At the DFT-r2SCAN level, orthorhombic Sc4SiS2 (#63) shows a density of states at the Fermi level of 0.66 per eV per atom. At the DFT-r2SCAN level, CaMnB4 (Pbam) shows a density of states at the Fermi level of 0.14 per eV per atom. At the DFT-r2SCAN level, HfTi3C4 (Pm-3m) shows a density of states at the Fermi level of 0.11 per eV per atom. At the DFT-r2SCAN level, hexagonal AlV4C2P (#187) shows a density of states at the Fermi level of 0.41 per eV per atom. At the DFT-r2SCAN level, Ti2Mn2CoIrGe2 (P-4m2) shows a density of states at the Fermi level of 0.022 per eV per atom. According to DFT-r2SCAN, rhombohedral AlTi2N (#160) has a density of states at the Fermi level of 0.43 per eV per atom. According to DFT-r2SCAN, orthorhombic MgLiGe (#59) has a density of states at the Fermi level of 0.14 per eV per atom. According to DFT-r2SCAN, tetragonal La5Ge2Sb (#140) has a density of states at the Fermi level of 0.77 per eV per atom. According to DFT-r2SCAN, hexagonal Rh6LaGe3Sb (#187) has a density of states at the Fermi level of 0.40 per eV per atom. At the DFT-r2SCAN level, YRh2Zn (Fm-3m) shows a density of states at the Fermi level of 0.51 per eV per atom. According to DFT-r2SCAN, tetragonal Sn4Pd3IrBa2 (#115) has a density of states at the Fermi level of 0.53 per eV per atom. According to DFT-r2SCAN, monoclinic Ag2Pd3Se2 (#12) has a density of states at the Fermi level of 0.38 per eV per atom. At the DFT-r2SCAN level, monoclinic Ga3Co6Fe (#11) shows a density of states at the Fermi level of 0.27 per eV per atom. According to DFT-r2SCAN, orthorhombic GaZn2Pt5 (#55) has a density of states at the Fermi level of 0.40 per eV per atom. According to DFT-r2SCAN, Ba2AgAl4Ge3 (P-4m2) has a density of states at the Fermi level of 0.29 per eV per atom. At the DFT-r2SCAN level, cubic ZrScF6 (#225) shows a density of states at the Fermi level of 0.40 per eV per atom. At the r2SCAN+rVV10 level, orthorhombic AuRb4O (#63) shows a density of states at the Fermi level of 0.20 per eV per atom. According to DFT-r2SCAN, tetragonal Ir5Mg2B2As (#127) has a density of states at the Fermi level of 0.27 per eV per atom. At the r2SCAN+rVV10 level, monoclinic AuY6Te5 (#12) shows a density of states at the Fermi level of 0.27 per eV per atom. At the DFT-r2SCAN level, tetragonal SnPtSc2 (#123) shows a density of states at the Fermi level of 0.45 per eV per atom. According to DFT-r2SCAN, orthorhombic ZrBiO4 (#65) has a density of states at the Fermi level of 0.24 per eV per atom. At the r2SCAN+rVV10 level, tetragonal Bi5Ba8S (#82) shows a density of states at the Fermi level of 0.62 per eV per atom. At the DFT-r2SCAN level, cubic Pd4CuSe8 (#216) shows a density of states at the Fermi level of 0.39 per eV per atom. At the DFT-r2SCAN level, monoclinic In5Ru2Sc4 (#10) shows a density of states at the Fermi level of 0.62 per eV per atom.